Simulation summary

compound	space group	case	functional	result
TiIrO4	P21/c	(010) surface, 7.3 Å film	PBEsol	specific surface energy 1.65 J/m^2
InAlSb2	P-4m2	-	PBE	highest phonon frequency at q = 0 for the cell used in the calculation 302.7 cm-1